formula; case; theory; remark; reaction threshold energy from thermochemistry at 0 K [eV]
SiF2Br⁺ + F + 2e⁻ channel in electron ionization of gaseous SiF3Br; -; PBE0-D3(BJ)//ωB97X-D3(BJ); not checked against measurements; 15.04
gas-phase ion-pair formation e⁻ + PCl2(OSiMe3) → PCl2⁻ + OSiMe3⁺ (rearranged) + e⁻; -; r2SCAN-D4//ωB97X-D3(BJ); not checked against measurements; 8.87
the gas-phase dissociative ionization e⁻ + Sc(NH2) → Sc + NH2⁺ + 2 e⁻; -; CCSD(T)//ωB97X-D3(BJ); "not checked against measurements; spin-contaminated"; 14.92
the gas-phase dissociative electron attachment e⁻ + SiCl(NH3) → Si(NH3) + Cl⁻; -; B2GP-PLYP-D3(BJ)//ωB97X-D3(BJ); not checked against measurements; 0.75
the gas-phase dissociative ionization e⁻ + SiMeI3 → SiI3 + CH3⁺ + 2 e⁻; -; r2SCAN-D4//ωB97X-D3(BJ); not checked against measurements; 13.43
gas-phase ion-pair formation e⁻ + BMe2(OEt) → BMe(OEt)⁺ + CH3⁻ + e⁻; -; CCSD(T)//ωB97X-D3(BJ); not checked against measurements; 9.88
NO⁺ + I + 2e⁻ channel in electron ionization of gaseous NOI; -; r2SCAN-D4//ωB97X-D3(BJ); not checked against measurements; 10.59
gas-phase ion-pair formation e⁻ + HfF3(NMe2) → HfF2(NMe2)⁺ + F⁻ + e⁻; -; B2GP-PLYP-D3(BJ)//ωB97X-D3(BJ); not checked against measurements; 10.32
gas-phase dissociative ionization e⁻ + C6F14 → n-C3F7⁺ + n-C3F7 + 2 e⁻; parent molecule: perfluorohexane; r2SCAN-D4//ωB97X-D3(BJ); -; 12.44
capture of a free electron by vapor-phase HfCl2(OH)2 with dissociation to HfCl2(OH)⁻ + OH; -; PBE0-D3(BJ)//ωB97X-D3(BJ); not checked against measurements; 4.62
gas-phase dissociative ionization e⁻ + InMe2(OPh) → InMe(OPh)⁺ + CH3 + 2 e⁻; -; r2SCAN-D4//ωB97X-D3(BJ); not checked against measurements; 9.10
gas-phase ion-pair dissociation e⁻ + PtO2 → PtO⁺ + O⁻ + e⁻; -; PBE0-D3(BJ)//ωB97X-D3(BJ); not checked against measurements; 12.89